Computed values

## Ca4PdAg (P4/mcc, #124), platinum substituting for palladium (Pt_Pd), 1 of 4 replaced
MS1 results
average DOS within approximately ±0.4 eV of the Fermi level: 0.627 states/eV per atom

## NiAu2Zn, (110)-oriented slab, slab thickness of about 8 Å
WC results
E_vac − E_F: 4.67 eV

## TaAs2 (tantalum diarsenide) (I4/mmm, #139), (110) slab, d_slab = 9.6 Å
HSE06 results
remark: doubtful: it includes the strain energy of another functional's geometry
γ_surf: 0.68 J/m2

## Sn2GeSiO8(010) slab (Imm2, #44), d_slab = 9.7 Å
HSE06 results
average nearest-neighbour interatomic distance: 1.812 Å
film thickness measured between the outermost atomic centers: 9.218 Å
closest atom–atom distance: 1.716 Å

## FePd2O6, platinum substituting for palladium (Pt_Pd) in a sheet, 1 of 8 replaced
MS-B86bl results
average DOS within approximately ±0.4 eV of the Fermi level: 0.193 states/eV per atom
DOS spin polarization near E_F: -94.32 %
M_tot per cell: 8 Bohr magnetons
largest local magnetic moment (spin contribution): 1.851 Bohr magnetons

## B19 WIr(110) slab, d_slab = 3.5 Å
r2SCAN results
E_vac − E_F: 4.55 eV

## IrFe8 (I4/mmm, #139)
optPBE-vdW results
remark: doubtful
average DOS within approximately ±0.4 eV of the Fermi level: 1.432 states/eV per atom
largest local magnetic moment (spin contribution): 1.292 Bohr magnetons

## Cs2Ga2As2O, (110)-oriented slab, thickness: approx. 8 Å, indexing: ordered cell, substitution: K for outermost Cs
HISS results
electron affinity: 1.86 eV

## La2Cu2Al3Ga3 (C2, #5)
r2SCAN results
mass density: 6.007 g/cm3
average nearest-neighbour interatomic distance: 2.590 Å
a-axis lattice constant: 6.004 Å
b lattice parameter: 10.65 Å
unit-cell edge length c: 6.007 Å
lattice angle β of the conventional cell: 90.08 °

## CrRh2Ni5 (Pbam), neutral Ni vacancy (site 1 of 3), 32-atom cell
PBEsol results
remark: doubtful: the cells may be in different spin or electronic states, so their differences needn't come from the stated change
M_tot per cell: 2.579 Bohr magnetons

## Fe2Sc4SiGe3 (Cm, #8)
r2SCAN results
mean Si–neighbor distance (10 nearest neighbors): 2.713 Å
mean Ge–neighbor distance (10 nearest neighbors): 2.739 Å

## BeTlBr3(001) slab (C2/m, #12), d_slab = 21.7 Å
PET-MAD-S 1.6 (machine-learned potential) results
γ_surf: 0.05 J/m2

## 1T-VSe2 (P-3m1), Sb substituting for Se, 1 in 18
HSE06+D3(BJ) results
remark: doubtful
M_tot per cell: 5.787 Bohr magnetons
largest local magnetic moment (spin contribution): 1.716 Bohr magnetons

## GaBNP (C2/m, #12), ultrathin sheet, 3 monolayers
r2SCAN+D3(BJ)-ATM results
energy of cleavage: 0.40 J/m2

## Sn2Te3 (R-3m, #166)
r2SCAN+rVV10 results
average DOS within approximately ±0.4 eV of the Fermi level: 0.473 states/eV per atom

## La6RhSb2 (P31m, #157), lead substituting for antimony (Pb_Sb), 1 of 6 replaced
r2SCAN results
remark: doubtful: it includes the strain energy of another functional's geometry
energy of substitution: 1.22 eV

## Cu2HgGeS3Te (Cm, #8)
HSE06 results
formation energy: -0.34 eV/atom

## BaIn2Te4(100) slab (I422, #97), d_slab = 16.9 Å
PBEsol results
γ_surf: 0.22 J/m2

## FePtPdNi (R3m)
EAM (force field) results
isotropic shear modulus μ (Hill approximation): 54.69 GPa
polycrystalline Young's modulus (Hill): 149.2 GPa
stiffness matrix element C11: 283.9 GPa
stiffness matrix element C12: 150.2 GPa
stiffness matrix element C13: 122.4 GPa
stiffness matrix element C33: 287.7 GPa

## HfAu2In (Fm-3m, #225), zinc substituting for indium (Zn_In), 1 of 8 replaced
rev-vdW-DF2 results
remark: doubtful: it includes the strain energy of another functional's geometry
energy of substitution: -0.42 eV

## CaRhZn (Pnma, #62)
r2SCAN results
a-axis lattice constant: 7.127 Å
b lattice parameter: 4.382 Å
unit-cell edge length c: 7.317 Å
mass density: 6.056 g/cm3
average nearest-neighbour interatomic distance: 2.694 Å
closest atom–atom distance: 2.545 Å

## Sc8Bi3AsTe4 (R-3m, #166), neutral antisite bismuth on the tellurium sublattice (Bi_Te) (site 1 of 2), pure-element reservoirs, 32-atom supercell
r2SCAN results
formation energy E_f: 1.05 eV

## GeSc2Te4 (I-4m2, #119)
PET-OMat-S (machine-learned potential) results
volume per atom: 29.5 Å^3/atom

## MgCd2Sn2Se5 (R3m, #160)
HSE06 results
remark: doubtful: it includes the strain energy of another functional's geometry
formation energy: -0.66 eV/atom

## Co2Pd2Ni3 (Imm2), (010) surface, 8.8 Å film
r2SCAN results
E_vac − E_F: 4.68 eV

## MoCo2Al(110) slab (Fm-3m, #225), d_slab = 10.3 Å
r2SCAN results
E_vac − E_F: 4.82 eV

## BaSrMgS2Br2 (Cmcm, #63)
MS2 results
remark: doubtful: it includes the strain energy of another functional's geometry
formation energy: -2.09 eV/atom

## PdPt2Ni5 (Cmmm, #65)
PBEsol results
volume per atom: 12.2 Å^3/atom

## BaMoO3 (P63/mmc, #194), bismuth substituting for molybdenum (Bi_Mo), 1 of 8 replaced
PET-MAD-S 1.6 (machine-learned potential) results
energy of substitution: 3.40 eV

## MgLaCuZn (F-43m, #216), gold substituting for magnesium (Au_Mg), 1 of 8 replaced
PBEsol results
energy of substitution: -0.17 eV

## Ca4Zr3TaN8 (R-3m), Hf substituting for Zr, 1 in 6
PBEsol results
average DOS within approximately ±0.4 eV of the Fermi level: 0.126 states/eV per atom

## ScMnRuSi2 (I-4m2), (100) surface, 7.7 Å film
PBEsol results
E_vac − E_F: 4.51 eV